Computed values

Q: What does PET-MAD-S 1.6 (machine-learned potential) give for CaPdCuGa2 in I-4m2?
A: The bulk modulus is 81 GPa.

Task: estimate the HISS result for a neutral aluminum-on-titanium antisite in Ti2MnPt2PdAl2 in P-4m2 (supercell of 32 atoms).
Answer: density of states within about 0.4 eV of the Fermi level 0.274 states/eV per atom

Q: What does SevenNet-l3i5 (machine-learned potential) give for a neutral O vacancy (4-fold site) in Ga2O3 in P63/mmc (40-atom cell, O-rich)?
A: The formation energy is 4.24 eV.

Task: estimate the r2SCAN+D3(BJ) result for a neutral W interstitial in V2WMoS8 in P-6m2 (36-atom cell).
Answer: largest shift of a host atom 1.380 Å